Simulation summary

DFT-PBEsol gives the (120) surface plane of CdBeS2 [#33] a surface energy of 0.50 J/m^2.
DFT-r2SCAN predicts that the (001) surface plane of MgFeCo [#74] has a surface energy of 1.82 J/m^2.
DFT-r2SCAN predicts that the (010) surface plane of AgSnF6 [#2] has a surface energy of 0.19 J/m^2.
DFT-r2SCAN gives the (0001) surface plane of trigonal K2GeF6 a surface energy of 0.18 J/m^2.
DFT-r2SCAN gives the (104) surface plane of Sc3TaRu4 [#139] a surface energy of 2.52 J/m^2.
r²SCAN+rVV10 gives the (101) surface of In2TeSe4 [I4/m] a surface energy of 0.46 J/m^2.
DFT-r2SCAN gives the (010) surface of DyTaO4 [C2/c] a surface energy of 0.83 J/m^2.
DFT-r2SCAN gives the (001) surface plane of Hf2Se3 [#9] a surface energy of 0.70 J/m^2.
DFT-r2SCAN predicts that the (10-2) surface plane of La2CoIrO6 [#14] has a surface energy of 1.38 J/m^2.
DFT-r2SCAN gives the (111) surface plane of L12 Ni3In a surface energy of 1.44 J/m^2.
r²SCAN+rVV10 predicts that the (21-30) surface of Y2Ge [P-62m] has a surface energy of 1.33 J/m^2.
r²SCAN+rVV10 predicts that the (100) surface plane of BaBiO(BO3) [#62] has a surface energy of 0.61 J/m^2.
r²SCAN+rVV10 predicts that the (110) surface plane of Si2BAs [#122] has a surface energy of 1.84 J/m^2.
DFT-r2SCAN predicts that the (010) surface plane of SbSe2 [#12] has a surface energy of 0.19 J/m^2.
DFT-r2SCAN predicts that the (01-12) surface plane of SrTi(BO3)2 [#148] has a surface energy of 0.78 J/m^2.
DFT-r2SCAN gives the (010) surface plane of Sc7Co2Te2 [#44] a surface energy of 0.81 J/m^2.
DFT-r2SCAN predicts that the (331) surface of Heusler Ni2NbGa [Fm-3m] (no spin) has a surface energy of 2.05 J/m^2.
r²SCAN+rVV10 gives the (011) surface plane of Cs2TeO4 [#62] a surface energy of 0.35 J/m^2.
DFT-r2SCAN gives the (0001) surface plane of Au4Cd10As [#166] a surface energy of 0.61 J/m^2.
r²SCAN+rVV10 predicts that the (10-10) surface plane of TaAl5 [#182] has a surface energy of 1.58 J/m^2.
DFT-r2SCAN gives the (331) surface plane of HfCu4Cd [#216] a surface energy of 1.95 J/m^2.
DFT-r2SCAN gives the (22-3) surface of CdSnAsP [Cc] a surface energy of 0.66 J/m^2.
r²SCAN+rVV10 predicts that the (130) surface plane of NbMo5 [#65] has a surface energy of 3.48 J/m^2.
DFT-r2SCAN predicts that the (11-22) surface of Nb5Si3 [P63/mcm] has a surface energy of 2.15 J/m^2.